Simulation summary

Ba5Ta4O15(0001) covered by NiSb2(010) | r2SCAN+rVV10 with HSE06 band edges (remark: this method failed a lab check: a barrier's change between two metals on one substrate) | Schottky barrier height for electrons: 1.93 eV | Schottky barrier height for holes: 2.42 eV